Simulation summary

Q: What does HSE06-D3(BJ)//r²SCAN+rVV10 give for the reaction O-H* + Mo(NMe2)4 → O-Mo(NMe2)3* + HNMe2 (Mo(NMe2)4 = tetrakis(dimethylamido)molybdenum) on a-TiO$_{2}$ with an OH site density of 4.1 sites/nm² (A = 1.46 nm² per cell) (remark: not checked against measurements; one patch of a glass that a learned potential made)?
A: The reaction energy from the separated reactants to the adsorbed products is -2.47 eV, the energy of the separated products relative to the separated reactants is -1.55 eV and the energy required to desorb the gaseous product is 0.92 eV.

Q: What does r²SCAN+rVV10//rev-vdW-DF2 give for the reaction CH3C(CH)O* → CH3CCH* + O* on Si-terminated CoSi2(111) (remark: not checked against measurements)?
A: The reaction energy with each species adsorbed separately is 0.08 eV.